First-principles data

According to r2SCAN+D3(BJ), Ga₄Te₃Se (P3m1) has a formation energy of -0.5 eV per atom.
At the vdW-DF level, Li2TaNbO6 (R3) (remark: doubtful) shows a mean electron effective mass of 1.27 electron masses.
According to PBEsol, VHI (P6₃/mmc) (at 4 GPa) has a density of states within about 0.2 eV of the Fermi level of 1.118 states/eV per atom, a spin polarisation near the Fermi level of 100 % and a largest spin moment on one atom of 2.707 μB.
At the r²SCAN level, HfSnO₄ (R3̄m) shows a theoretical band gap of 2.9 eV.